| Crystal | Case | Method | Remark | Result |
|---|---|---|---|---|
| isolated O⁰–Re⁰ atom pair | lowest state found, a positive value means Re is the positive end of the dipole | scalar-relativistic r²SCAN | - | permanent dipole moment (PDM) at R = 0.5 Å 1.00 D; permanent dipole moment (PDM) at R = 0.6 Å -5.21 D; permanent dipole moment (PDM) at R = 0.7 Å -4.46 D; permanent dipole moment (PDM) at R = 0.8 Å -3.75 D; permanent dipole moment (PDM) at R = 0.9 Å -2.97 D; permanent dipole moment (PDM) at R = 1 Å -3.39 D |
| a-Al₂O₃ functionalized with OH at 7.2 groups/nm² | Cl atom (bonded to B; accepting an H bond from O; one of 3 alike) of intact adsorbed BCl3, at a coverage of 0.90/nm² | PBEsol ΔSCF on r²SCAN+rVV10 geometries | its lab check passed, but had no case like this; one small patch, and a learned potential made the glass; the surface is metastable, as it has a lower form; a bond of the surface opens | Cl 2p3/2 core ionization energy (relative to the vacuum level of the surface with no adsorbate, calibrated using one experimental peak) 204.18 eV |
| W at the Mo/TiN coincidence phase boundary, (110) plane of Mo against the N-terminated (111) plane of TiN | 1 solute per 0.98 nm², 14:13 surface unit cell match, twist angle 0.8°, TiN strain 0.2% and -2.7% | r2SCAN | not checked against measurements; an idealized interface, with no sites tried inside the TiN | impurity segregation energy from substitutional solution in bulk molybdenum, energetically most favourable site (negative if bound) 0.01 eV |
| gas-phase dissociative ionization e⁻ + ZnMe(NC4H8) → Zn(NC4H8) + CH3⁺ + 2 e⁻ | ligand: pyrrolidino | r²SCAN-D4//ωB97X-D3(BJ) | not checked against measurements | Eth (thermochemical, 0 K) 13.12 eV |